First-principles data

IrSeF (space group P3m1) / r²SCAN+D3(BJ) / electron effective mass: 1.66 m_e